TaMo6 intermetallic [R-3, #148], (11-20)-oriented surface, 5.9 Å slab by PBEsol → near-Fermi-level density of states (DOS, window half-width ≈ 0.2 eV) 1.196 states/eV per atom
Nb2IrCo3 [P63/mmc], (10-10) surface, 4.1 Å film by PBEsol → near-Fermi-level density of states (DOS, window half-width ≈ 0.2 eV) 1.541 states/eV per atom
Ti2Rh [I4/mmm], (001) surface, 14.5 Å film by r2SCAN-L → near-Fermi-level density of states (DOS, window half-width ≈ 0.2 eV) 1.197 states/eV per atom
LuAg4 intermetallic [I4/m, #87] by PBEsol → near-Fermi-level density of states (DOS, window half-width ≈ 0.2 eV) 0.309 states/eV per atom
PoTi [P6_3/mmc, #194] by N12 → near-Fermi-level density of states (DOS, window half-width ≈ 0.2 eV) 0.834 states/eV per atom, average band velocity magnitude at EF 1.937 10⁵ m/s
BiC2GeHf4 [P-6m2, #187], (11-20)-oriented surface, 6.7 Å slab by r2SCAN → near-Fermi-level density of states (DOS, window half-width ≈ 0.2 eV) 0.440 states/eV per atom
Hf4CuZn3 [P4/mmm], (110) surface, 9.1 Å film by r2SCAN → near-Fermi-level density of states (DOS, window half-width ≈ 0.2 eV) 0.960 states/eV per atom
yttrium gallium antimonide (Y6GaSb2) [P-62m, #189], (10-10)-oriented surface, 14.1 Å slab by SG4 → near-Fermi-level density of states (DOS, window half-width ≈ 0.2 eV) 1.248 states/eV per atom
Rh3Al4 intermetallic [R-3m, #166], (0001)-oriented surface, 6.7 Å slab by HSE06 → near-Fermi-level density of states (DOS, window half-width ≈ 0.2 eV) 0.411 states/eV per atom
palladium platinum germanide (Pd2PtGe2) [Cmc2_1, #36], (010)-oriented surface, 13.6 Å slab by rev-vdW-DF2 → near-Fermi-level density of states (DOS, window half-width ≈ 0.2 eV) 0.264 states/eV per atom
MoMn2Al intermetallic [Fm-3m, #225], (110)-oriented surface, 6.2 Å slab by r2SCAN (remark: doubtful) → near-Fermi-level density of states (DOS, window half-width ≈ 0.2 eV) 0.646 states/eV per atom, spin polarization near the Fermi level 26.20 %, maximum local spin moment 3.921 μB
Ti3Mo2 intermetallic, (0001) thin film, slab thickness ca. 9 Å, Miller indices {111} referred to the underlying cubic lattice by HSE12s → near-Fermi-level density of states (DOS, window half-width ≈ 0.2 eV) 0.988 states/eV per atom
hafnium nickel germanide (Hf2NiGe2) [C2/m, #12], (010)-oriented surface, 5.9 Å slab by HSE06 → near-Fermi-level density of states (DOS, window half-width ≈ 0.2 eV) 0.562 states/eV per atom
Ta6Al7 intermetallic, (10-11) thin film, ≈13 Å thick, Al → Ga substitution at the outermost Al sites by HSE06 → near-Fermi-level density of states (DOS, window half-width ≈ 0.2 eV) 0.444 states/eV per atom
CrPd8 intermetallic [I4/mmm, #139] by r2SCAN (remark: not the ground state) → near-Fermi-level density of states (DOS, window half-width ≈ 0.2 eV) 1.468 states/eV per atom, spin polarization near the Fermi level 45.70 %, G_VRH 47.65 GPa, aggregate Young's modulus Y (VRH) 131.1 GPa, elastic stiffness coefficient c11 258.1 GPa, elastic stiffness coefficient c12 115.8 GPa
Ir2Co3Ag intermetallic [P3m1, #156] by HSE06 → near-Fermi-level density of states (DOS, window half-width ≈ 0.2 eV) 0.389 states/eV per atom, spin polarization near the Fermi level -8.06 %, maximum local spin moment 2.243 μB
palladium copper antimonide (Pd5Cu2Sb) [I4/mmm, #139], (100)-oriented surface, 10.1 Å slab by HSE06 → near-Fermi-level density of states (DOS, window half-width ≈ 0.2 eV) 0.283 states/eV per atom
Rh2In2Sn intermetallic [P-3m1, #164], (10-10)-oriented surface, 3.8 Å slab by PBEsol (remark: doubtful) → near-Fermi-level density of states (DOS, window half-width ≈ 0.2 eV) 0.715 states/eV per atom
Zr6PdIn intermetallic [I4/mmm, #139], (100)-oriented surface, 11.0 Å slab by HSE06 → near-Fermi-level density of states (DOS, window half-width ≈ 0.2 eV) 0.925 states/eV per atom
lanthanum gold germanide (La2AuGe) [Fm-3m, #225], (110)-oriented surface, 10.5 Å slab by HISS+SOC → near-Fermi-level density of states (DOS, window half-width ≈ 0.2 eV) 0.651 states/eV per atom
scandium zinc silicide (Sc4Zn3Si) [R-3m, #166], (10-10)-oriented surface, 6.7 Å slab by GAM → near-Fermi-level density of states (DOS, window half-width ≈ 0.2 eV) 0.921 states/eV per atom
WMoAl2 intermetallic [P4mm, #99], (110)-oriented surface, 6.8 Å slab by mBEEF → near-Fermi-level density of states (DOS, window half-width ≈ 0.2 eV) 0.652 states/eV per atom
Mg4YAg [Pmma], (001) surface, 22.9 Å film by r2SCAN+SOC → near-Fermi-level density of states (DOS, window half-width ≈ 0.2 eV) 0.553 states/eV per atom
LiNi2Si [Fm-3m], (110) surface, 9.7 Å film by optB88-vdW → near-Fermi-level density of states (DOS, window half-width ≈ 0.2 eV) 0.544 states/eV per atom
Ag8Cu [P-1], (100) surface, 9.4 Å film by TM → near-Fermi-level density of states (DOS, window half-width ≈ 0.2 eV) 0.280 states/eV per atom
strontium ruthenium germanide (SrRu2Ge2) [Fddd, #70], (001)-oriented surface, 9.7 Å slab by PBEsol → near-Fermi-level density of states (DOS, window half-width ≈ 0.2 eV) 0.542 states/eV per atom
TiRhPtAu intermetallic [I-4m2, #119], (100)-oriented surface, 7.9 Å slab by r2SCAN → near-Fermi-level density of states (DOS, window half-width ≈ 0.2 eV) 0.656 states/eV per atom
rutile O2Ru, (110)-oriented surface, 15.8 Å slab by HSEsol → near-Fermi-level density of states (DOS, window half-width ≈ 0.2 eV) 0.375 states/eV per atom
Ru2CoCuAl4 intermetallic [P4mm, #99], (110)-oriented surface, 10.5 Å slab by HSE06 → near-Fermi-level density of states (DOS, window half-width ≈ 0.2 eV) 0.298 states/eV per atom, spin polarization near the Fermi level 19.44 %, maximum local spin moment 1.621 μB
Ca2MgNi2 intermetallic [Immm, #71], (100)-oriented surface, 12.4 Å slab by OFR2 → near-Fermi-level density of states (DOS, window half-width ≈ 0.2 eV) 0.505 states/eV per atom
Y3CuZn2 intermetallic [P4/mmm, #123] by r2SCAN → near-Fermi-level density of states (DOS, window half-width ≈ 0.2 eV) 0.758 states/eV per atom
tungsten boride (W3B2) [P4/mbm, #127], (101)-oriented surface, 7.0 Å slab by r2SCAN → near-Fermi-level density of states (DOS, window half-width ≈ 0.2 eV) 0.545 states/eV per atom